{"compound": "tetragonal Ba₅Fe₈Co₂As₁₀", "space_group": "#87", "method": "r2SCAN", "enthalpy of formation [eV atom⁻¹]": -0.67}
{"compound": "tetragonal Rb₂GeF₆", "space_group": "#123", "method": "r2SCAN", "enthalpy of formation [eV atom⁻¹]": -2.72}
{"compound": "monoclinic Bi₂NiHfO₆", "space_group": "#7", "method": "r2SCAN+U+rVV10", "enthalpy of formation [eV atom⁻¹]": -2.07}
{"compound": "trigonal Ti₂Ta₄Cr₁₁Si", "space_group": "#164", "method": "r2SCAN", "enthalpy of formation [eV atom⁻¹]": -0.05}